First-principles data

Task: estimate the r²SCAN result for the point defect Zn_Al (next to 3 Cu and 3 Pt) in Pt2NiCuAl6 intermetallic (No. 156) (1 in every 24 substituted).
Answer: substitution energy 0.46 eV

Task: estimate the r²SCAN result for the (1 0 0) surface plane of CaTaNO2 (No. 140) (10.9-Å-thick slab).
Answer: E_vac − E_VBM 5.16 eV

Q: What does r²SCAN+SOC give for the (1 0 0) surface plane of CaYZn4 intermetallic (No. 71) (8.8-Å-thick slab)?
A: The work function is 3.70 eV.

Q: What does r²SCAN give for the point defect Ta_Zr in CaZrCu2 intermetallic (No. 123) (1 in every 8 substituted)?
A: The substitution energy is 1.02 eV.

Q: What does HSE give for the point defect S_Sb in AuSnSb (gold tin antimonide) (No. 198) (1 in every 8 substituted)?
A: The substitution energy is 0.00 eV.

Q: What does GGA-PBEsol give for GaAlSSe2 (Cc)?
A: The direction-averaged hole mass mh (harmonic mean) is 0.481 mₑ, the Hill-averaged shear modulus GH is 21.56 GPa, the isotropic Young's modulus in the Voigt–Reuss–Hill (VRH) scheme is 53.02 GPa, the ν (Hill average) is 0.230, the vL (polycrystal) is 3.902 km/s and the S-wave velocity of the polycrystalline material is 2.312 km/s.

Q: What does GGA-PBEsol give for the neutral point defect As_Ge in AgGeAsO5 (No. 15) (vs. pure elements, 32 atoms/cell)?
A: The defect formation enthalpy ΔHf is 2.34 eV.

Q: What does r²SCAN give for the (010) surface of Hf3Ti2C5 (Immm) (9.0 Å film)?
A: The average nearest-neighbor distance ⟨dNN⟩ is 2.203 Å, the slab thickness d between the centres of the outermost atoms is 6.937 Å and the minimum interatomic distance is 2.109 Å.

Task: estimate the HSE result for VSn2O6 (C2/m).
Answer: net magnetic moment μ 0.11 μ_B/atom

Task: estimate the MACE-MPA-0 (machine-learned potential) result for the (1 0 0) surface plane of Mg3La2Pd2 intermetallic (No. 12) (9.6-Å-thick slab).
Answer: surface energy σ 0.92 J m⁻²

Q: What does r²SCAN+D3(BJ)-ATM give for the neutral point defect V_Zn (site 2 of 3) in MgCd2Zn3Te6 (magnesium cadmium zinc telluride) (No. 25) (24-atom supercell) (remark: doubtful)?
A: The total magnetic moment per cell is 0.191 μB and the largest local magnetic moment (spin contribution) is 0.053 μB.

Task: estimate the BEEF-vdW result for the (11-20) surface plane of BeZn2SeTe2 (No. 156) (4.1-Å-thick slab).
Answer: E_vac − E_VBM 5.90 eV

Q: What does r²SCAN give for the neutral point defect V_Zn (site 2 of 3) in HgZn3S3Te (No. 160) (32-atom supercell)?
A: The average outward movement of the atoms coordinating the defect site is -0.042 Å and the greatest distance moved by any host atom is 0.190 Å.

Q: What does PBEsol+D3(BJ) give for the point defect F_O (site 5 of 5) in Li4TeO5 (No. 2) (1 in every 20 substituted)?
A: The total magnetic moment per cell is 0.998 μB and the largest local magnetic moment (spin contribution) is 0.225 μB.

Q: What does HSE give for the neutral point defect V_Mo in Mo3Ni2N (molybdenum nickel nitride) (No. 213) (24-atom supercell)?
A: The density of states within about 0.4 eV of the Fermi energy is 0.524 states/eV per atom.

Task: estimate the r²SCAN result for the (10-11) surface plane of PdAu2 intermetallic (No. 166) (3.7-Å-thick slab).
Answer: average nearest-neighbor distance ⟨dNN⟩ 2.735 Å, slab thickness d between the centres of the outermost atoms 2.410 Å and minimum interatomic distance 2.669 Å

Q: What does r²SCAN+rVV10 give for a neutral Se vacancy (site 6 of 10) in Nb4WSe10 (Cm) (45-atom cell)?
A: The density of states within about 0.4 eV of the Fermi energy is 0.568 states/eV per atom.

Task: estimate the r²SCAN result for the (0 0 1) surface plane of Y3Te2S2 (No. 12) (14.4-Å-thick slab).
Answer: surface energy σ 0.39 J m⁻²

Task: estimate the GGA-PBEsol result for the point defect Be_Mg in chalcopyrite magnesium silicon phosphide (No. 122) (1 in every 10 substituted).
Answer: substitution energy 0.80 eV

Task: estimate the GGA-PBEsol result for the neutral point defect V_Te (site 4 of 5) in Ge6STe5 (No. 6) (vs. pure elements, 24 atoms/cell) (remark: doubtful).
Answer: defect formation enthalpy ΔHf 1.58 eV

Q: What does GGA-PBEsol give for the neutral point defect Ga_i in GaAl6BN8 (No. 216) (vs. pure elements, 32 atoms/cell)?
A: The defect formation enthalpy ΔHf is 4.93 eV.

Q: What does HSE give for a slab cut parallel to the (001) plane of SrNi2Ga2 intermetallic (ca. 9 Å thick, in the ordered crystal's own setting, outermost Ni sites occupied by Rh) (remark: doubtful)?
A: The density of states within about 0.2 eV of the Fermi energy is 0.463 states/eV per atom.

Q: What does optPBE-vdW give for the (10-11) surface plane of Pt6Zn8Al intermetallic (No. 148) (11.7-Å-thick slab)?
A: The density of states within about 0.2 eV of the Fermi energy is 0.363 states/eV per atom.

Q: What does GGA-PBEsol give for the (110) surface of Sr2AgZn (P4/mmm) (8.2 Å film) (remark: doubtful)?
A: The density of states within about 0.2 eV of the Fermi energy is 0.789 states/eV per atom.

Task: estimate the AM05 result for the point defect Au_Ag in Ag3Te (silver telluride) (No. 221) (1 in every 24 substituted) (remark: doubtful: it includes the strain energy of another functional's geometry).
Answer: substitution energy 0.14 eV

Task: estimate the r²SCAN result for Fe substituting for Li (site 1 of 3) in Li7TaO6 (R3) (1 in 28).
Answer: lattice constant a 5.509 Å, lattice parameter c 14.68 Å, mean distance between the dopant and its 3 nearest neighbours 2.183 Å and volumetric strain based on volume per atom 0.467 %

Q: What does GAM give for CdHgZn2Te4 (Pm)?
A: The ΔEf is -0.25 eV/atom.

Task: estimate the HSE result for the point defect In_Al (site 1 of 3) in Al3B3P4As2 (No. 8) (1 in every 6 substituted).
Answer: substitution energy 1.44 eV

Q: What does GGA-PBEsol give for the point defect K_Ba in BaSrGe2 (barium strontium germanide) (No. 26) (1 in every 8 substituted)?
A: The substitution energy is 1.10 eV.

Task: estimate the PET-MAD-S 1.6 (machine-learned potential) result for IrRhIn2 intermetallic (No. 225).
Answer: lowest zone-centre optic mode frequency (negative when imaginary) 120.4 cm-1

Task: estimate the PET-OMAD-S (machine-learned potential) result for Pb3Se2Te (No. 12).
Answer: mean atomic volume 30.1 Å3/atom

Q: What does BLYP give for Cd substituting for Ag in LaPt4Ag (F-43m) (1 in 4)?
A: The substitution energy is -0.60 eV.